Calculated properties

According to DFT-r2SCAN, hexagonal GaNi [#191] has a magnetic moment of 0.0 μB/atom.
At the r2SCAN+U level, the (110) surface of CuScTiO4 [C2/m] (on: cation) shows an adsorption energy of CO on a metal or metalloid ion of -0.50 eV, an adsorption energy of H2O on a metal or metalloid ion of -0.91 eV and an adsorption energy of CO on a metal or metalloid ion less that of H2O of 0.42 eV.
According to a learned potential, on slabs that it relaxed and DFT didn't, 2H-YCuO2 [P63/mmc] has a mean surface energy of the equilibrium shape, from slabs that a learned potential relaxed and DFT didn't of 1.17 J/m², a share of the equilibrium shape on its main form of face, from slabs that a learned potential relaxed and DFT didn't of 59 %, a flatness of the equilibrium shape, from slabs that a learned potential relaxed and DFT didn't of 1, an elongation of the equilibrium shape, from slabs that a learned potential relaxed and DFT didn't of 1.52 and a sphericity of the equilibrium shape, from slabs that a learned potential relaxed and DFT didn't of 0.91.
At the DFT-r2SCAN level, a (102) slab of orthorhombic Pt₂SbSn [#59] shows a work function of 4.7 eV.
At the DFT-r2SCAN level, monoclinic Fe₃Pd₈ [#12] shows a density of 10.71 g/cm³, an energy above competing phases of 7 meV/atom, a cohesive energy of 4.40 eV/atom and a states at Fermi level of 0.48 per eV per atom.
At the DFT-PBEsol level, a neutral N vacancy in Na2TlHf6N9 [P-31m] (N-rich) shows a formation energy of 3.4 eV.
At the DFT-r2SCAN level, NaCu3Ti4O12 [P-1] shows a largest atomic moment of 0.63 μB, a magnetisation of 0.00 T and a lead of parallel spins over the best other order of -5 meV per magnetic atom.
At the DFT-r2SCAN level, trigonal Ag₂CrFS₂ [#164] (remark: the magnetic order is undecided) shows a magnetic moment of 0.0 μB/atom.
According to DFT-PBEsol, triclinic O₁₆Sb₅Ta₃ [#2] has a volume of 13 Å³/atom.
At the r2SCAN+D4 level, orthorhombic LiOH·H₂O [#46] shows a magnetic moment of 0.0 μB/atom.
At the DFT-r2SCAN level, a (110) slab of orthorhombic As₂HfO₁₂Sc₂Si [#74] shows a surface energy of 1.1 J/m2.
At the DFT-r2SCAN level, ZrTaVCo3Sn2Bi [Cm] shows a density of 9.86 g/cm³, an energy above competing phases of 63 meV/atom and a cohesive energy of 4.80 eV/atom.